First-principles data

Crystal, Case, Functional, Remark, Fraction of sites with thermodynamically stable charge state -1 [%], Fraction of sites with thermodynamically stable charge state +1 [%]
H_i in a-In-W-Zn-O (In:W:Zn = 3:1:2), "18 sampled sites that can trap electrons, Fermi level at the conduction band minimum", HISS, "a learned potential made the glass; not checked against measurements; single trapped electrons weren't searched, and may be lower in hybrids", 83, 17